Simulation summary

Pb₂Pt₃TeS (R3m) (-1.5% (0001) biaxial strain) was studied in DFT (PBE), where its out-of-plane strain ε⊥ for the (0001) orientation equals 1.514 %.
Within DFT (PBE), InTiZrN (P-6m2) (-2.25% (0001) biaxial strain) is found to have an out-of-plane strain ε⊥ for the (0001) orientation of 1.640 %.
Cd2TiSnO6 (R3) (+2% biaxial strain in the (0001) plane) was studied in r2SCAN meta-GGA, where its out-of-plane strain ε⊥ for the (0001) orientation equals -2.030 %.
MoSSe (P-3m1) (-1.5% biaxial strain in the (0001) plane) was studied in PBE+D3(BJ), where its out-of-plane strain ε⊥ for the (0001) orientation equals 0.591 %.